DFT results

formula	symmetry	functional	result
tricopper silicide	P6_3/mmc	DFT (r2SCAN)	nearest-neighbour bond length d(Cu–Si) 2.52 Å
ScRhGa5	P4/mmm	DFT (r2SCAN)	reflectivity at 450 nm 53 %; reflectivity at 550 nm 59 %; reflectivity at 633 nm 57 %; reflectivity at 650 nm 57 %
In3NiSr	Pnma	DFT (r2SCAN)	formation enthalpy -0.40 eV atom⁻¹
YAg2LiBr6	R-3	r²SCAN+rVV10	m_h (∥ ab) 3.5 m₀; m_h* (∥ c) 8.7 m₀
In3Pd4Hf	I4/mmm	DFT (r2SCAN)	modulus of rigidity 45.9 GPa; Young's modulus 124 GPa; Poisson coefficient 0.35; ρ 11.2 g cm⁻³; bulk modulus −V(∂P/∂V) 141 GPa; universal anisotropy factor A_U 1.4
SnLiNaAs2	C2/m	r²SCAN + spin-orbit coupling	r²SCAN energy gap with spin-orbit interaction 0.23 eV
Cu9BaGe4	I4/mcm	DFT (r2SCAN)	average partial charge on barium by Bader partitioning 1.24 e; average partial charge on copper by Bader partitioning -0.04 e; average partial charge on germanium by Bader partitioning -0.23 e
AlGaCo	Pnma	DFT (r2SCAN)	Ga quadrupolar coupling magnitude 52.1 MHz; highest Ga NQR frequency 27.8 MHz; principal EFG component V_zz at the Al site 4.62 ×10²¹ V/m²; quadrupole asymmetry parameter for aluminum 0.65; Al quadrupolar coupling magnitude 16.4 MHz; highest Al NQR frequency 4.60 MHz
AuK2H5	I4mm	DFT (r2SCAN)	m_h (∥ ab) 5.5 m₀; m_h* (∥ c) 1.2 m₀
GaPd6Sb2	P-62m	DFT (r2SCAN)	wavelength at the reflectance minimum 740 nm; R_min at the reflectivity dip 56 %
Sr2BrClF2	P4mm	DFT (r2SCAN)	n-type DOS effective mass 0.57 m₀; effective density of states for electrons at T = 300 K 1.1e+19 per cm³; splitting between the lowest and second-lowest conduction bands 0.30 eV; hole effective mass m_p* 5.7 m₀; m_h* (DOS) 8.2 m₀; N_v at 300 K 5.8e+20 per cm³
ZrAgZn	P-6m2	DFT (r2SCAN)	modulus of rigidity 42.1 GPa; Young's modulus 112 GPa; Poisson coefficient 0.33; ρ 8.27 g cm⁻³; bulk modulus −V(∂P/∂V) 110 GPa; universal anisotropy factor A_U 1.3